{"formula": "O atom adsorbed on Mo(321) at a Cl precoverage of 7.2 nm⁻²", "case": "in-plane cell area 1.11 nm²", "xc": "RPBE//rev-vdW-DF2", "remark": "the same calculation in rev-vdW-DF2 missed its lab check on clean surfaces", "E_f (vs. H2O(g), H2(g)) [eV]": -0.76, "change in E_ads with respect to the pristine surface (positive = less strongly bound) [eV]": 0.66}
{"formula": "adsorbed Ru(C2H5)Cl(CO)3 on Al/Ru-terminated RuAl(110)", "xc": "optB88-vdW//rev-vdW-DF2", "remark": "the same calculation in rev-vdW-DF2 missed its lab check; a ligand is bound by another atom than usual", "formation energy relative to Ru(s), CH4(g), H2O(g), HCl(g) and H2(g) [eV]": 2.68}
{"formula": "amorphous indium zinc oxide (In:Zn = 1:2 in atomic ratio) with interstitial fluorine", "case": "site where it relaxes to a fluoride ion in the -1 charge state, F coordinated to two In (2.21, 2.23 Å) and one Zn (2.33 Å), Fermi level at the CBM, referenced to ½F2", "xc": "DD-PBE0", "remark": "a learned potential made the glass; not checked against measurements; one site in one model", "energy of formation for charge state -1 [eV]": -3.26}
{"formula": "SiH3 on the Ni-terminated (100) surface of δ-Ni2Si (axes b < a < c) bearing 2.9 PF3 species per nm²", "case": "in-plane cell area 1.05 nm²", "xc": "rev-vdW-DF2", "remark": "this method missed its lab check on clean surfaces; the layer rearranges into a higher form than its reference, and a lower one may exist", "E_f (vs. SiH4(g), H2(g)) [eV]": -1.59, "change in E_ads with respect to the pristine surface (positive = less strongly bound) [eV]": 0.28}